Formula, Case, Method, Remark, Defect-induced initial-state Ti 2p core-level shift for one atom 3.5 Å from the defect center [eV], Defect-induced initial-state Hf 4f core-level shift for one atom 3.6 Å from the defect center [eV], Defect-induced initial-state N 1s core-level shift for one atom 3.7 Å from the defect center [eV]
MIM structure with a monoclinic HfO2(010) dielectric and TiN(001) electrodes, "La on Hf's site (2.8 Å into the monoclinic HfO2(010) from the electrode's outer plane; nearest its centre are La at 0.0 Å, O at 2.2 Å and O at 2.4 Å) in a stack", PBEsol on r²SCAN geometries, "atoms' shifts narrowly missed their lab check; one small model of the interface; the stack has a lower, rebuilt form", 0.04, 0.01, 0.01